Calculated properties

Crystal	Space group	Case	Theory	Remark	Result
Ga and Gd co-doped wurtzite AlN (16.7% and 16.7% of cation sites, respectively)	-	zero external stress, random alloy modelled by one Al$_{32}$Ga$_8$Gd$_8$N$_{48}$ SQS, no domain walls	r2SCAN+rVV10	not checked against measurements	piezoelectric constant e33 1.49 C/m²; piezoelectric constant e31 -0.60 C/m²; piezoelectric constant e15 -0.40 C/m²; piezoelectric constant e31,f of a clamped film -1.15 C/m²
Ta_5 on O-terminated TiN(111), O filling every site of the next N layer	-	adsorbed without reacting with the surface	r2SCAN+rVV10	this method missed its lab check; a larger cell may hold a lower, longer shape; rests on an intact structure that is metastable against reacting with the surface; an idealized termination; the flat form isn't level	energy of the heaped or upright form less the flat-lying form -1.04 eV
H_i defect in amorphous Ga-Zn oxide, cation ratio Ga:Zn = 5:1	-	sample #7 (174 atoms), Fermi level at the CBM, relative to ½H$_2$	HSE06 (relaxed in HSE06)	a learned potential made the glass; the activation energy is too high, to judge by measurements	lowest formation energy plus long-range migration barrier (charge +1) 1.12 eV
unpassivated, adsorbate-free Si(001) surface, 2×1	-	reaction SbH3(g) → SbH2* + H* (dissociative adsorption; SbH2 goes to the Si atom and H to the Ge atom) at the two atoms of one dimer (bare Si and bare Ge), lateral cell area of 2.36 nm²	transition-state theory on HSE06-D3(BJ)//r2SCAN+rVV10	r2SCAN+rVV10 missed its lab check on barriers; a lower path may exist	log10 of the rate of crossing the barrier in s⁻¹ (from the gas at 1 Torr, per free site, 1000 °C) 4.4; log10 of the rate constant of crossing the barrier in s⁻¹ (from the adsorbed state, 400 °C) 7.4; log10 of the rate constant of crossing the barrier in s⁻¹ (from the adsorbed state, 600 °C) 8.5; log10 of the rate constant of crossing the barrier in s⁻¹ (from the adsorbed state, 800 °C) 9.3; log10 of the rate constant of crossing the barrier in s⁻¹ (from the adsorbed state, 1000 °C) 9.7
single niobium adatom on suspended monolayer MoTe$_2$ (1H polytype) without defects	-	-	rev-vdW-DF2 on r2SCAN+rVV10 geometries	the same calculation in r2SCAN+rVV10 missed its lab check; the top is a crossing of two electronic states	energy relative to the free atom (at the transition state for passing through) -2.01 eV
bare Cu(111)	-	RuO4 adsorbed on a full inhibitor layer of iodoethane (bound by EtI → C2H5* + I*; 2.7 per nm²), 1.48 nm² cell	optB88-vdW//r2SCAN+rVV10	not checked against measurements	molecular adsorption energy (negative if bound) -2.40 eV
single Al atom on suspended pristine single-layer 1H-MoS$_2$, 2% biaxial tension applied	-	TS for passing through the sheet	r2SCAN+rVV10	-	deformation energy of the sheet 6.00 eV
silyl-transfer reaction CuCl + SiH$_4$ → Cu(SiH$_3$) + HCl in the gas phase	-	-	PBE0-D3(BJ)//ωB97X-D3(BJ)	not checked against measurements	activation enthalpy at 298 K (from separated reactants, singlet path) 64.3 kJ/mol
IGZO	P2/m	Mg$_{Zn}$-F$_{O}$ associate, Ga and Zn ordered in rows, charge +1, on the O site with 1 Zn at 1.98 Å and 3 In at 2.15 to 2.17 Å, atom: Mg with 4 O at 1.94 to 2.10 Å and 1 F at 2.03 Å, part of the defect	HSE06 ΔSCF on r2SCAN geometries	such values missed their lab check, which had only other elements; the frozen core may make Mg's shifts 10 to 20% too large	core-level Mg 2p binding-energy shift (relative to Mg on Zn's site at charge 0) 0.60 eV
Mg and Si co-doped wurtzite GaN (8.33% and 8.33% of cation sites, respectively)	-	film orientation (0001), 0% biaxial strain, Ga$_{40}$Mg$_4$Si$_4$N$_{48}$ simulation cell, one quasi-random structure	r2SCAN+rVV10	-	mean Bader charge of Ga 1.66 e; mean Bader charge of Mg 1.70 e; mean Bader charge of Si 3.13 e; mean Bader charge of N -1.79 e
fluorite-type cobalt disilicide	-	Zr$_{Co}$ defect	RPBE	not checked against measurements	relaxation volume 17.6 Å³; slope of the formation energy with tensile biaxial strain in the (001) plane (minimum over orientations) -423 meV/%; slope of the formation energy with tensile biaxial strain in the (001) plane (maximum over orientations) 0 meV/%; slope of the formation energy with tensile strain under uniaxial stress along [100] (minimum over orientations) -130 meV/%; slope of the formation energy with tensile strain under uniaxial stress along [100] (maximum over orientations) 130 meV/%
two-atom system of uncharged Ga and Hf in free space	-	for the lowest-energy unrestricted determinant found	scalar-relativistic r2SCAN	-	net number of unpaired spins (1.4 Å apart) 1; net number of unpaired spins (1.5 Å apart) 1; net number of unpaired spins (1.6 Å apart) 1; net number of unpaired spins (1.8 Å apart) 1; net number of unpaired spins (2.4 Å apart) 3
(2×2)-O/Ru(0001) (0.25 ML, hcp hollow)	-	surface O atom (bonded to 3 Ru, and to Mo of the adsorbate; level with the adsorbate-free surface's top heavy atom) beside intact adsorbed MoOCl4, coverage 0.99 × 10¹⁴ cm⁻²	r2SCAN+rVV10	at best metastable, as a reacted form is lower	shortest bond length O-Ru 2.01 Å; longest bond length O-Ru 2.04 Å; bond length O-Mo (to the adsorbate) 2.06 Å
P21/c ZrO$_2$ with 18.8% of the cations replaced by Fe, charge-balanced by O vacancies at 4.69% site concentration	-	zero stress, one Zr$_{26}$Fe$_6$O$_{61}$ special quasirandom structure (SQS)	GGA-PBEsol	not checked against measurements; an electronic state is unsure	energy relative to the polar Pca21 phase -66.4 meV per formula unit
elementary step BHI* + * → BH* + I* on Mo(321)	-	-	harmonic transition-state theory on rev-vdW-DF2	this method missed its lab check on barriers	log10 of the forward rate constant in s⁻¹ (200 °C) 12.4; log10 of the forward rate constant in s⁻¹ (300 °C) 12.4; log10 of the forward rate constant in s⁻¹ (400 °C) 12.5; log10 of the backward rate constant in s⁻¹ (300 °C, per site at unit coverages) -1.5
the aqueous reaction H3FO6Si4 (SMILES F[Si]12O[SiH]3O[SiH](O[SiH](O3)O1)O2) + H3PO4 → H6FO10PSi4 (SMILES O=P(O)(O)O[Si]1(F)O[SiH]2O[SiH](O)O[SiH](O2)O1)	-	undissociated molecules at 1 mol/L in pure water, no explicit solvent	LC-ωPBE-D3(BJ)/SMD//B3LYP-D4	checked against only a few measurements	Gibbs energy of reaction at 25 °C -53.8 kJ/mol
diamond (carbon)	-	V$_{C}$-V$_{C}$ associate, charge +1, spin 1/2, about Cs symmetry, nucleus: C with 3 C at 1.49 to 1.51 Å, 2.64 Å from the atom with the most spin	HSE	may be spin-contaminated	principal ¹³C hyperfine value (smallest in size) -67.1 MHz; principal ¹³C hyperfine value (middle in size) -67.6 MHz; principal ¹³C hyperfine value (largest in size) -169 MHz; core-polarization part of the isotropic ¹³C hyperfine coupling 40.0 MHz
acid-mediated (H$_3$O⁺) hydrolytic rupture of the Ge–O bond in the oxidized-SiGe model compound Ge(OH)$_3$-OSiH$_3$ in water	-	extra explicit waters: 3, etchant: 1 M, mechanism: associative, path: alternative to the lowest found	r2SCAN-D4/SMD//B3LYP-D4	this method missed its lab check; probably too high, as the hydronium must stay beside the bond	Gibbs energy barrier at 25 °C (largest rise from the reactants or any minimum reached first) 58.5 kJ/mol
Zn and Ti co-doped wurtzite GaN (16.7% and 16.7% of cation sites, respectively)	-	zero external stress, random alloy modelled by one Ga$_{32}$Zn$_8$Ti$_8$N$_{48}$ SQS, no domain walls	LDA	not checked against measurements	piezoelectric constant e33 1.05 C/m²; piezoelectric constant e31 -0.46 C/m²; piezoelectric constant e15 -0.24 C/m²; piezoelectric constant e31,f of a clamped film -0.85 C/m²
a-SiO$_2$ with 4.1 OH/nm²	-	etch step (*O)2SiF(OH) + HF(g) + H2O(g) → (*O)SiF2(OH) + *OH + H2O(g) (HF breaking the Si-O back bond, with H2O as the proton's relay), Si site with initial d(Si–F) = 1.59 Å and d(Si–O) = 1.59, 1.61, 1.63 Å, 1.45 nm² supercell	ωB97M-V//r2SCAN+rVV10	r2SCAN+rVV10 missed its lab check on barriers; a better way to the gas may need less; one patch of a glass that a learned potential made; one site of one small amorphous model; the reference surface relaxed to a lower form; the surface is metastable, as it has a lower form	overall barrier (largest rise from any state to a later one, desorption included) 0.82 eV
the gas-phase dissociative electron attachment e⁻ + GeF(OH)3 → GeF(OH)2⁻ + OH	-	-	B2GP-PLYP-D3(BJ)//ωB97X-D3(BJ)	not checked against measurements	thermochemical threshold energy at 0 K 1.60 eV
hydroxylated tetragonal SrTiO3(001), SrO-ended, with 3.3 OH that bridge two Sr and 3.3 lattice OH per nm²	-	etch step *Sr + *OH + HF(g) → *Sr-F + H2O(g) (HF turning OH into H2O, with its F going to Sr), A = 1.21 nm² per surface cell	ωB97M-V//r2SCAN+rVV10	not checked against measurements; a better way to the gas may need less; no saddle was found; the surface is metastable, as it has a lower form	overall barrier (largest rise from any state to a later one, desorption included) 1.30 eV
V_O–2H complex near the interface of a-HfO$_2$ on a-In$_2$O$_3$	-	in the amorphous In$_2$O$_3$, 0.6 Å away from interface 1	HSE	one site in one model; a metastable level; the glass itself may hold the carrier; the passivant doesn't stay bonded at the defect; this method missed its lab check	transition level above valence band of amorphous In2O3 (+3/+2) 1.25 eV
4H-SiC (P63mc) with Ge on 6.25% of the Si sites (3.0×10²¹ cm⁻³)	-	periodic array of neutral dopants, site beside 4 C (hexagonal), at the undoped r2SCAN lattice, site symmetry 3m, no spin-orbit coupling	HSE06 on r2SCAN geometries	not checked against measurements; another form is close in energy, and other methods may prefer it	band velocity relative to the undoped band's (corrected for the array's band folding, conduction band, at the level that one electron per dopant would reach) 0.98; spectral weight kept by the unfolded band (conduction band, at the level that one electron per dopant would reach) 98 %; share of the band on Ge (conduction band, at the level that one electron per dopant would reach) 2.9 %; share of the band on the replaced atom before doping (conduction band, at the level that one electron per dopant would reach) 4.5 %
zincblende aluminum arsenide	-	Ru$_{i}$ defect	r²SCAN	-	Bader charge of the Ru atom (defect charge +2) -0.37 e; Bader charge of the Ru atom (defect charge +1) -0.54 e; Bader charge of the Ru atom (defect charge 0) -0.71 e
a-InZnO (In:Zn = 1:5)	-	O atom (bonded to 4 Zn; 2.66 Å from the defect) at interstitial H (charge -1; as H on metal; nearest metals Zn at 1.7 Å, Zn at 1.7 Å, In at 2.7 Å, In at 3.0 Å and Zn at 3.0 Å)	r²SCAN	such values missed their lab check; a learned potential made the glass; usually not the lowest form at this charge	quadrupole coupling C_Q of ¹⁷O 3.20 MHz; field-gradient asymmetry η 0.51
As in place of one Ir atom in the top plane of the Ir(100) surface	-	As relaxes off the site	rev-vdW-DF2	the real surface reconstructs, unlike this one	height of As above the clean surface's top atoms 1.45 Å; displacement of As from the lattice site 2.35 Å; distance from As to the nearest Ir 2.43 Å; Bader charge of As 0.25 e; largest displacement of a host atom 0.06 Å
T-phase (P42/nmc) Hf$_{0.5}$Zr$_{0.5}$O$_2$ (100) film with 5 layers of metal ions and vacuum on both sides	-	indices in the a, b, c = 3.6, 3.6, 5.2 Å setting, Hf/Zr alternating plane by plane, adsorbate-free	r2SCAN+rVV10	not checked against measurements; the k-mesh can miss a band edge	electron affinity (from the bulk band edge, mean of both faces) 1.40 eV
bare anatase TiO2(101)	-	ordered monolayer of the carboxylic acid C13H10O2 (R-COOH → RCOO* + H*, R = biphenyl-4-yl, H* on a surface anion), 5.17 molecules per nm², 2 per cell	rev-vdW-DF2	this kind of calculation missed its lab check; such changes were mostly too negative; protons moved, so the layer isn't quite the equation's product	change in work function on coating (the step in the vacuum level, with no band bending) -2.20 eV
two-atom system of uncharged Zn and Tc in free space	-	μ < 0 if Tc is δ−, lowest-energy electronic solution found	scalar-relativistic r2SCAN	-	dipole moment (1.3 Å apart) 3.59 D; dipole moment (1.4 Å apart) 3.20 D; dipole moment (1.5 Å apart) 2.50 D; dipole moment (1.6 Å apart) 2.28 D; dipole moment (1.8 Å apart) 1.84 D; dipole moment (2 Å apart) 1.49 D
aqueous cleavage of the Si-O bond of Si(CH2Cl)(OH)2-OSiH3 (a cluster model of a low-k film or a silane's monolayer) by acid hydrolysis with H3O⁺	-	extra explicit waters: 3, etchant: 1 M, mechanism: associative, path: alternative to the lowest found	LC-ωPBE-D3(BJ)/SMD//B3LYP-D4	this method missed its lab check; probably too high, as the hydronium must stay beside the bond	Gibbs energy barrier at 25 °C (largest rise from the reactants or any minimum reached first) 104.0 kJ/mol
gas-phase reaction Al(CH2CHCH2)(CH3)2 → Al(CH3) + CH3CH2CHCH2	-	-	CCSD(T)//PBE0-D3(BJ)	not checked against measurements	reaction enthalpy at 298 K 152.3 kJ/mol